Computed values

Crystal & System & Theory & Remark & Result \\
\hline
protolysis reaction MoF₆(g) + CH₃C(O)OH(g) → Mo(CH₃C(O)O)F₅(g) + HF(g) & - & ωB97M-V//ωB97X-D3(BJ) & - & Eckart transmission coefficient for the highest-energy transition state at 100 °C 1; Eckart transmission coefficient for the highest-energy transition state at 200 °C 1; Eckart transmission coefficient for the highest-energy transition state at 300 °C 1; Eckart transmission coefficient for the highest-energy transition state at 400 °C 1 \\
gas-phase abstraction Mo((CH3)3CN)2(N(CH3)2)2 + H → Mo((CH3)3CN)2(CH3NCH2)(N(CH3)2) + H2 & - & ωB97M-V//ωB97X-D3(BJ) & - & Eckart transmission coefficient for the highest-energy transition state at 100 °C 2; Eckart transmission coefficient for the highest-energy transition state at 200 °C 1.6; Eckart transmission coefficient for the highest-energy transition state at 300 °C 1.4; Eckart transmission coefficient for the highest-energy transition state at 400 °C 1.3 \\
the gas-phase abstraction Rh(Me-amd)(CO)2 + NH2 → Rh(CH3NC(CH3)NCH2)(CO)2 + NH3 & Me-amd: N,N'-dimethylacetamidinate & ωB97M-V//ωB97X-D3(BJ) & - & Eckart transmission coefficient for the highest-energy transition state at 100 °C 1; Eckart transmission coefficient for the highest-energy transition state at 200 °C 1; Eckart transmission coefficient for the highest-energy transition state at 300 °C 1; Eckart transmission coefficient for the highest-energy transition state at 400 °C 1 \\
gas-phase reaction SnCl₄ + CH₃SH → Sn(CH₃S)Cl₃ + HCl & - & ωB97M-V//ωB97X-D3(BJ) & - & Eckart transmission coefficient for the highest-energy transition state at 100 °C 1.5; Eckart transmission coefficient for the highest-energy transition state at 200 °C 1.3; Eckart transmission coefficient for the highest-energy transition state at 300 °C 1.2; Eckart transmission coefficient for the highest-energy transition state at 400 °C 1.1 \\
gas-phase ligand exchange W((CH3)3CN)2(N(CH3)2)2 + Si2H6 → WH((CH3)3CN)2(N(CH3)2) + CH3N(CH3)SiH2SiH3 & - & ωB97M-V//ωB97X-D3(BJ) & - & Eckart transmission coefficient for the highest-energy transition state at 100 °C 1; Eckart transmission coefficient for the highest-energy transition state at 200 °C 1; Eckart transmission coefficient for the highest-energy transition state at 300 °C 1; Eckart transmission coefficient for the highest-energy transition state at 400 °C 1 \\
gas-phase silylation WH2Cp2 + Si2Cl6 → WH(SiCl3)Cp2 + SiHCl3 & - & ωB97M-V//ωB97X-D3(BJ) & - & Eckart transmission coefficient for the highest-energy transition state at 100 °C 1; Eckart transmission coefficient for the highest-energy transition state at 200 °C 1; Eckart transmission coefficient for the highest-energy transition state at 300 °C 1; Eckart transmission coefficient for the highest-energy transition state at 400 °C 1 \\
gas-phase addition pathway from RuOF₄ + HF to Ru(OH)F₅ & - & ωB97M-V//ωB97X-D3(BJ) & spin-contaminated & κ(Eckart, 100 °C) at the highest triplet-path TS 2.1; κ(Eckart, 200 °C) at the highest triplet-path TS 1.5; κ(Eckart, 300 °C) at the highest triplet-path TS 1.3; κ(Eckart, 400 °C) at the highest triplet-path TS 1.2 \\
gas-phase reaction Ta(NH₂)₃I₂ + NH₃ → Ta(NH₂)₄I + HI & - & ωB97M-V//ωB97X-D3(BJ) & - & Eckart transmission coefficient for the highest-energy transition state at 100 °C 1; Eckart transmission coefficient for the highest-energy transition state at 200 °C 1; Eckart transmission coefficient for the highest-energy transition state at 300 °C 1; Eckart transmission coefficient for the highest-energy transition state at 400 °C 1 \\
gas-phase oxidative addition Mo(EtCp)2 + SiH4 → MoH(EtCp)2(SiH3) & - & ωB97M-V//ωB97X-D3(BJ) & spin-contaminated & Eckart-barrier tunneling enhancement factor at the highest saddle point of the singlet route at 100 °C 1; Eckart-barrier tunneling enhancement factor at the highest saddle point of the singlet route at 200 °C 1; Eckart-barrier tunneling enhancement factor at the highest saddle point of the singlet route at 300 °C 1; Eckart-barrier tunneling enhancement factor at the highest saddle point of the singlet route at 400 °C 1 \\